1. Ir2PtRhAl2 [P4mm]: r²SCAN (remark: doubtful) DOS within ~0.4 eV of EF 0.717 states/eV per atom
2. AuCsHgTe2 [Cmme, no. 67]: optB88-vdW atomic volume 38.3 A^3/atom
3. Nb8Ag [I4/mmm], -1% biaxial strain in the (001) plane: MVS DOS within ~0.2 eV of EF 0.925 states/eV per atom
4. Ti4SnC2Se [P-6m2]: MACE-MPA-0 (machine-learned potential) B0 163 GPa
5. hexagonal ferrous telluride [P63/mmc, no. 194]: GGA-PBEsol density ρ 8.822 g/cm³, average nearest-neighbor distance ⟨dNN⟩ 2.555 angstrom, length of lattice vector a 4.007 angstrom, unit-cell edge length c 4.968 angstrom, mean distance between the iron site and the 8 closest atoms 2.590 angstrom [measured: a = 3.808, c = 5.662 Å (NiAs type); FeTe (P4/nmm): density = 6.8 g/cm³]
6. CLaMo2Si2 [P4/mmm, no. 123]: LDA atomic volume 15.7 A^3/atom
7. niobium diarsenide (NbAs2) [C2/m, no. 12], +0.5% biaxial strain in the (001) plane: r²SCAN distance from As to its farthest first-shell neighbor 3.078 angstrom, strain along the (001) plane normal -0.277 %
8. RuCo2Ni2 [R-3m], +0.8% biaxial strain in the (0001) plane: HISS net spin moment 1.46 Bohr magnetons per atom